With DFT (PBEsol), we obtain for NbCo$_{2}$ in P6$_{3}$/mmc (-0.5% uniaxial strain parallel to [0001]) a mean strain normal to the load axis of 0.150 %.

Calculations on MnCoFe2 in P4/mmm (+1.5% uniaxial strain along [001]) with DFT (PBEsol) yield a mean strain normal to the load axis of -0.640 %.

Calculations on ordered Sn$_{0.25}$Ge$_{0.75}$Se$_{0.5}$Te$_{0.5}$ in R3m (-2.25% uniaxial strain parallel to [1$\bar{1}$00]) with r²SCAN+rVV10 yield a mean strain normal to the load axis of 0.873 %.

With DFT (r2SCAN), we obtain for Ru$_{2}$AgCu$_{5}$ in P3m1 (+1.5% uniaxial strain parallel to [0001]) a mean strain normal to the load axis of -0.329 %.

With hybrid DFT (HSE06), we obtain for t-hafnium(IV) oxide (-1.6% uniaxial strain parallel to [110]) a mean strain normal to the load axis of 0.336 %.

Calculations on Mn$_{2}$AgAl$_{3}$ in P4/mmm (-1.5% uniaxial strain parallel to [001]) with DFT (PBEsol) yield a mean strain normal to the load axis of 0.539 %.

Calculations on ilmenite CdSnO3 in R-3 (-1% uniaxial strain along [11-20]) with hybrid DFT (HSE06) yield a mean strain normal to the load axis of 0.375 %.

With hybrid DFT (HSE06), we obtain for Cd2Hg2ZnSe5 in I-4m2 (-1% uniaxial strain along [001]) a mean strain normal to the load axis of 0.422 %.